Calculated properties

Q: What does r2SCAN give for non-crystalline Si–Na–Sr–Y–O (23.8 at.% Si, 8.7 at.% Na, 4.4 at.% Sr, 2.8 at.% Y and 60.4 at.% O) (remark: a learned potential made the glass)?
A: The static dielectric constant is 6.871.

Task: estimate the r2SCAN result for non-crystalline Hf–Al–Zr–La–O–N (19.4 at.% Hf, 10.1 at.% Al, 5.8 at.% Zr, 3.5 at.% La, 42.3 at.% O and 19 at.% N) (remark: a learned potential made the glass).
Answer: static dielectric constant 20.278

Q: What does r2SCAN give for non-crystalline Si–Mg–O–N (33.1 at.% Si, 9.3 at.% Mg, 21.9 at.% O and 35.7 at.% N) (remark: a learned potential made the glass)?
A: The static dielectric constant is 8.014.

Task: estimate the r2SCAN result for non-crystalline Al–Ta–O (23.7 at.% Al, 11.7 at.% Ta and 64.7 at.% O) (remark: a learned potential made the glass).
Answer: static dielectric constant 10.488

Q: What does r2SCAN give for non-crystalline Zr26Ti7.3O66.7 (remark: a learned potential made the glass)?
A: The static dielectric constant is 25.941.

Q: What does r2SCAN give for non-crystalline GeTeSe (atomic ratio Ge:Te:Se = 44:32:24) (remark: a learned potential made the glass)?
A: The static dielectric constant is 24.589.

Task: estimate the r2SCAN result for amorphous Zr69W21Ta10 oxide (remark: a learned potential made the glass).
Answer: static dielectric constant 22.598

Q: What does r2SCAN give for amorphous Al80B10Si10 oxide (remark: a learned potential made the glass)?
A: The static dielectric constant is 7.438.

Task: estimate the r2SCAN result for amorphous Ge30As21Te27S22 (remark: a learned potential made the glass).
Answer: static dielectric constant 16.787

Q: What does r2SCAN give for non-crystalline Sn–Ge–In–O (16.3 at.% Sn, 10.4 at.% Ge, 8 at.% In and 65.3 at.% O) (remark: a learned potential made the glass)?
A: The static dielectric constant is 13.470.

Q: What does r2SCAN give for non-crystalline Si24.7Te8.7O66.7 (remark: a learned potential made the glass)?
A: The static dielectric constant is 6.230.

Q: What does r2SCAN give for non-crystalline Hf–Ta–Zr–O (21.7 at.% Hf, 8.3 at.% Ta, 1.9 at.% Zr and 68.1 at.% O) (remark: a learned potential made the glass)?
A: The static dielectric constant is 18.656.

Q: What does r2SCAN give for non-crystalline GaGeTe (atomic ratio Ga:Ge:Te = 29:26:45) (remark: a learned potential made the glass)?
A: The static dielectric constant is 18.335.

Task: estimate the r2SCAN result for non-crystalline Si27.9B3.7P2O66.4 (remark: a learned potential made the glass).
Answer: static dielectric constant 3.754

Task: estimate the r2SCAN result for non-crystalline Zn31.6Sn12.3O56.1 (remark: a learned potential made the glass).
Answer: static dielectric constant 14.247

Task: estimate the r2SCAN result for non-crystalline Zn–Si–Sn–O (23 at.% Zn, 9.8 at.% Si, 8.2 at.% Sn and 59 at.% O) (remark: a learned potential made the glass).
Answer: static dielectric constant 10.934

Q: What does r2SCAN give for non-crystalline Zr–La–Hf–O (25.7 at.% Zr, 5.8 at.% La, 2.7 at.% Hf and 65.7 at.% O) (remark: a learned potential made the glass)?
A: The static dielectric constant is 23.567.

Task: estimate the r2SCAN result for non-crystalline Sn–Hf–Ga–O (20.5 at.% Sn, 8.2 at.% Hf, 5.5 at.% Ga and 65.8 at.% O) (remark: a learned potential made the glass).
Answer: static dielectric constant 14.590

Q: What does r2SCAN give for amorphous Ge44Zr31Nb18Si7 oxide (remark: a learned potential made the glass)?
A: The static dielectric constant is 11.995.

Q: What does r2SCAN give for non-crystalline Si–Zr–B–O–N (26.4 at.% Si, 7.5 at.% Zr, 1.8 at.% B, 52.1 at.% O and 12.2 at.% N) (remark: a learned potential made the glass)?
A: The static dielectric constant is 7.163.

Q: What does r2SCAN give for amorphous Si84Al16 oxynitride with 62% N (remark: a learned potential made the glass)?
A: The static dielectric constant is 7.280.

Q: What does r2SCAN give for non-crystalline Hf–Y–Al–O (23.3 at.% Hf, 10.2 at.% Y, 1.8 at.% Al and 64.7 at.% O) (remark: a learned potential made the glass)?
A: The static dielectric constant is 18.553.

Q: What does r2SCAN give for non-crystalline Ti28.3Pb7.5O64.2 (remark: a learned potential made the glass)?
A: The static dielectric constant is 30.368.

Q: What does r2SCAN give for non-crystalline Si–Na–Ti–O (20.5 at.% Si, 12.2 at.% Na, 6.7 at.% Ti and 60.6 at.% O) (remark: a learned potential made the glass)?
A: The static dielectric constant is 6.538.